First-principles data

FeSb2 (I4/mcm) by r2SCAN => total magnetic moment per atom 0.88 Bohr magnetons per atom
OsPaSe4 (#10) by r2SCAN+rVV10 => total magnetic moment per atom 0.00 Bohr magnetons per atom
ThCuKS3 (#63) by r2SCAN => total magnetic moment per atom 0.00 Bohr magnetons per atom
NaCsS (#198) by r2SCAN => total magnetic moment per atom 0.00 Bohr magnetons per atom
Mn9O8Cl2 (C2/m) by r2SCAN+U => total magnetic moment per atom 0.26 Bohr magnetons per atom
MoVLiCl6 (#149) by r2SCAN+U => total magnetic moment per atom 0.67 Bohr magnetons per atom
FeBaF4 (#36) by PBE => total magnetic moment per atom 0.00 Bohr magnetons per atom
double perovskite NbLa2LiO6 by PBE => total magnetic moment per atom 0.00 Bohr magnetons per atom
Li5SbS (#160) by r2SCAN => total magnetic moment per atom 0.00 Bohr magnetons per atom
KPN2 (#122) by r2SCAN => total magnetic moment per atom 0.00 Bohr magnetons per atom
Sr2AlPaO6 (I4/m) by r2SCAN => total magnetic moment per atom 0.00 Bohr magnetons per atom
Rb2C6I (#164) by r2SCAN => total magnetic moment per atom 0.00 Bohr magnetons per atom
Ag2Cs2F11 (#8) by r2SCAN (remark: the magnetic order is undecided) => total magnetic moment per atom 0.07 Bohr magnetons per atom
KBF4 (P3121) by r2SCAN => total magnetic moment per atom 0.00 Bohr magnetons per atom
CoLa7N2 (#164) by r2SCAN (remark: the magnetic order is undecided) => total magnetic moment per atom 0.00 Bohr magnetons per atom
Mn3As (#63) by r2SCAN => total magnetic moment per atom 0.00 Bohr magnetons per atom
KTcO(PO4) (Pnma) by r2SCAN => total magnetic moment per atom 0.00 Bohr magnetons per atom
Mn3KO6 (#8) by r2SCAN => total magnetic moment per atom 0.00 Bohr magnetons per atom
TcLi2F6 (#162) by r2SCAN => total magnetic moment per atom 0.00 Bohr magnetons per atom
BeLi3H5 (#225) by r2SCAN => total magnetic moment per atom 0.00 Bohr magnetons per atom
Sr2CoOsO6 (I4/m) by r2SCAN => total magnetic moment per atom 0.00 Bohr magnetons per atom
Be20ReB2 (#227) by r2SCAN => total magnetic moment per atom 0.00 Bohr magnetons per atom
IrPSe (P213) by rev-vdW-DF2 => total magnetic moment per atom 0.00 Bohr magnetons per atom
WGdO4Br (#2) by r2SCAN+rVV10 (remark: the magnetic order is undecided) => total magnetic moment per atom 0.00 Bohr magnetons per atom
ScMn6Ge6 (P6/mmm) by PBE => total magnetic moment per atom 0.00 Bohr magnetons per atom
RbCuMnI4 (I-4) by r2SCAN+U => total magnetic moment per atom 0.00 Bohr magnetons per atom
NbCuK2S4 (#70) by r2SCAN => total magnetic moment per atom 0.00 Bohr magnetons per atom
Lu2BiZrO4 (P4/mmm) by r2SCAN => total magnetic moment per atom 0.00 Bohr magnetons per atom
MgCuGa (Amm2) by r2SCAN => total magnetic moment per atom 0.00 Bohr magnetons per atom
GaLaO3 (#63) by r2SCAN => total magnetic moment per atom 0.00 Bohr magnetons per atom
MoO2Cl2·H2O (Pmn21) by r2SCAN+D4 => total magnetic moment per atom 0.00 Bohr magnetons per atom
Cu2Mn8Se9 (Cm) by r2SCAN => total magnetic moment per atom 0.00 Bohr magnetons per atom